Simulation summary

amorphous Si3N4 film surface with NH2 and NH site densities of 4.3 and 4.3 nm⁻², respectively, Si(NCO)4 adsorbed, 1.16 nm² cell, gas at 10 Pa / transition-state theory on ωB97M-V//r2SCAN+rVV10 (remark: not checked against measurements; one patch of a glass that a learned potential made; the slab has a lower form) / log10 θ_mol,eq (fractional, non-reactive) at 250 °C: -5.9
hydroxylated (-111) surface of monoclinic HfO2 with terminal and bridging OH coverages of 2.3 and 2.3 nm⁻², respectively, tricarbonyl(trimethylenemethane)ruthenium adsorbed on a full inhibitor layer of (dimethylamino)trimethylsilane (bound by SiMe3(NMe2) + H* → SiC3H9* + C2H7N; 3.1 per nm²), 1.31 nm² cell, gas at 10 Pa / transition-state theory on r2SCAN+rVV10 (remark: not checked against measurements; with estimated vibrations) / log10 θ_mol,eq (fractional, non-reactive) at 250 °C: -10.3
OH-terminated amorphous Al2O3 (7.2 OH nm⁻²), MoCl5 adsorbed on a full inhibitor layer of benzoic acid (bound by PhCOOH + OH* → C7H5O2* + H2O; 4.5 per nm²), 1.11 nm² cell, gas at 10 Pa / transition-state theory on rev-vdW-DF2//r2SCAN+rVV10 (remark: not checked against measurements; one patch of a glass that a learned potential made; the slab has a lower form; with estimated vibrations) / log10 θ_mol,eq (fractional, non-reactive) at 400 °C: -9.9
bare W(110), HfCl4 adsorbed on a full inhibitor layer of butanethiol (bound by BuSH → C4H9S* + ½ H2; 6.1 per nm²), less one molecule per cell,, 1.48 nm² cell, gas at 10 Pa / transition-state theory on optB88-vdW//r2SCAN+rVV10 (remark: not checked against measurements; the reference layer relaxed to a lower form; with estimated vibrations) / log10 θ_mol,eq (fractional, non-reactive) at 250 °C: -7.8
Co(0001) slab carrying a complete H adlayer in the fcc hollows, MoCl5 adsorbed, 0.84 nm² cell, gas at 10 Pa / transition-state theory on rev-vdW-DF2//r2SCAN+rVV10 (remark: not checked against measurements; a structure isn't fully relaxed; another reaction may be faster; the adsorbed molecule has a nearly broken bond) / log10 θ_mol,eq (fractional, non-reactive) at 250 °C: -10.3
amorphous SiO2 with 4.1 OH per nm², tetrakis(dimethylamido)hafnium adsorbed on a full inhibitor layer of (dimethylamino)dimethyl(octyl)silane (bound by SiMe2(nOct)(NMe2) + H* → SiC10H23* + C2H7N; 2.8 per nm²), less one molecule per cell,, 1.45 nm² cell, gas at 10 Pa / transition-state theory on ωB97M-V//r2SCAN+rVV10 (remark: not checked against measurements; a better pose may have been missed; one patch of a glass that a learned potential made; the reference layer relaxed to a lower form; the slab has a lower form; with estimated vibrations) / log10 θ_mol,eq (fractional, non-reactive) at 250 °C: -6.6
clean Ru(10-10), MoOCl4 adsorbed, 0.92 nm² cell, gas at 10 Pa / transition-state theory on optB88-vdW//r2SCAN+rVV10 (remark: not checked against measurements; a bond of the adsorbed molecule is much longer than in the gas; its electronic state is in doubt; r2SCAN+rVV10's magnetism here may be an artefact) / log10 θ_mol,eq (fractional, non-reactive) at 250 °C: 0.0
clean TiN(100), ZrCl4 adsorbed on a full inhibitor layer of aniline (bound by aniline → C6H6N* + ½ H2; 4.5 per nm²), 1.78 nm² cell, gas at 10 Pa / transition-state theory on r2SCAN+rVV10 (remark: not checked against measurements; with estimated vibrations) / log10 θ_mol,eq (fractional, non-reactive) at 250 °C: -10.7
amorphous WO3 with 4.1 OH per nm² (a model of tungsten's native oxide), carrying the product of O-H* + Mo(NtBu)2(NMe2)2 → O-Mo(NtBu)2(NMe2)* + HNMe2, H2 adsorbed, 1.46 nm² cell, gas at 10 Pa / transition-state theory on optB88-vdW//r2SCAN+rVV10 (remark: not checked against measurements; one patch of a glass that a learned potential made; the precursor's own reaction is doubtful) / log10 θ_mol,eq (fractional, non-reactive) at 250 °C: -7.5
H-passivated Ge(100)-2×1 with each dimer atom bonded to one H, MoO2Cl2 adsorbed, 1.28 nm² cell, gas at 10 Pa / transition-state theory on HSE06-D3(BJ)//r2SCAN+rVV10 (remark: not checked against measurements) / log10 θ_mol,eq (fractional, non-reactive) at 250 °C: -6.8
bare Pnma-NiSi(010) (b < a, c), bis(ethylcyclopentadienyl)ruthenium adsorbed, 1.13 nm² cell, gas at 10 Pa / transition-state theory on r2SCAN+rVV10 (remark: not checked against measurements; crowded by its periodic images; the adsorbed molecule has a nearly broken bond; the slab has a lower form) / log10 θ_mol,eq (fractional, non-reactive) at 250 °C: 0.0
clean Mo(110), tris(tert-butoxy)(hydroxy)silane adsorbed on a full inhibitor layer of (dimethylamino)trimethylsilane (bound by SiMe3(NMe2) → SiC5H14N* + ½ H2; 2.0 per nm²), 1.54 nm² cell, gas at 10 Pa / transition-state theory on r2SCAN+rVV10 (remark: not checked against measurements; with estimated vibrations) / log10 θ_mol,eq (fractional, non-reactive) at 250 °C: -9.3
clean Rh(111), HfCl4 adsorbed on a full inhibitor layer of butanethiol (bound by BuSH → C4H9S* + ½ H2; 7.0 per nm²), 0.99 nm² cell, gas at 10 Pa / transition-state theory on rev-vdW-DF2//r2SCAN+rVV10 (remark: not checked against measurements; its electronic state is in doubt; r2SCAN+rVV10's magnetism here may be an artefact; with estimated vibrations) / log10 θ_mol,eq (fractional, non-reactive) at 250 °C: -11.4
OH-terminated amorphous Ta2O5 (4.7 OH nm⁻²), H2 adsorbed on a full inhibitor layer of ethanol (bound by EtOH + OH* → C2H5O* + H2O; 4.7 per nm²), 1.27 nm² cell, gas at 10 Pa / transition-state theory on rev-vdW-DF2//r2SCAN+rVV10 (remark: r2SCAN+rVV10 missed its lab check on layers' densities and losses; one patch of a glass that a learned potential made; the slab has a lower form) / log10 θ_mol,eq (fractional, non-reactive) at 250 °C: -7.6
clean Cu(100), tetrakis(dimethylamido)hafnium adsorbed on a full inhibitor layer of butanethiol (bound by BuSH → C4H9S* + ½ H2; 5.9 per nm²), less one molecule per cell,, 1.01 nm² cell, gas at 10 Pa / transition-state theory on rev-vdW-DF2//r2SCAN+rVV10 (remark: not checked against measurements; the reference layer relaxed to a lower form; with estimated vibrations) / log10 θ_mol,eq (fractional, non-reactive) at 250 °C: -10.2
m-ZrO2(-111) hydroxylated with 4.5 bridging OH nm⁻², MoCl5 adsorbed on a full inhibitor layer of ethanol (bound by EtOH + OH* → C2H5O* + H2O; 4.5 per nm²), less one molecule per cell,, 1.33 nm² cell, gas at 10 Pa / transition-state theory on optB88-vdW//r2SCAN+rVV10 (remark: not checked against measurements; with estimated vibrations) / log10 θ_mol,eq (fractional, non-reactive) at 400 °C: -1.4
amorphous MoO3 with 4.1 OH/nm² (model of the native oxide on Mo), MoO2Cl2 adsorbed on a full inhibitor layer of ethanol (bound by EtOH + OH* → C2H5O* + H2O; 3.4 per nm²), 1.46 nm² cell, gas at 10 Pa / transition-state theory on HSE06-D3(BJ)//r2SCAN+rVV10 (remark: not checked against measurements; one patch of a glass that a learned potential made; with estimated vibrations) / log10 θ_mol,eq (fractional, non-reactive) at 400 °C: -7.9
disordered RuO2 layer on Ru(0001), with 3.8 OH per nm² (a model of ruthenium's native oxide), bis(ethylcyclopentadienyl)ruthenium adsorbed on a full inhibitor layer of pyridine (bound by pyridine → pyridine*; 1.9 per nm²), less one molecule per cell,, 1.57 nm² cell, gas at 10 Pa / transition-state theory on rev-vdW-DF2//r2SCAN+rVV10 (remark: not checked against measurements; its electronic state is in doubt; one patch of a glass that a learned potential made; with estimated vibrations) / log10 θ_mol,eq (fractional, non-reactive) at 250 °C: -3.3